Formula & Space group & System & Functional & Result \\
\hline
TiReS4 & P-3m1 & at 2 GPa & rev-vdW-DF2 & density of states N(E) averaged over approximately E$_{F}$ ± 0.4 eV 0.644 states/eV per atom; spin polarisation in the vicinity of the Fermi level 7.74 %; maximum site-projected spin moment 0.395 μ_B \\
V3SnO8 & P2 & +0.75% biaxial strain in the (100) plane & MGGAC & density of states N(E) averaged over approximately E$_{F}$ ± 0.4 eV 0.175 states/eV per atom; spin polarisation in the vicinity of the Fermi level 99.99 %; maximum site-projected spin moment 1.153 μ_B \\
Al$_{2}$In$_{2}$SeS$_{3}$ & Cm, No. 8 & Cm ordered phase, 60% dissimilar pairs & DFT-PBEsol & density of states N(E) averaged over approximately E$_{F}$ ± 0.4 eV 0.081 states/eV per atom; ΔE relative to the Cm ordered structure (40% unlike pairs) -9.643 meV per atom \\
GeSi$_{3}$C$_{3}$ & R3m, No. 160 & at p = 2.5 GPa & GFN1-xTB (tight binding) & density of states N(E) averaged over approximately E$_{F}$ ± 0.4 eV 0.206 states/eV per atom \\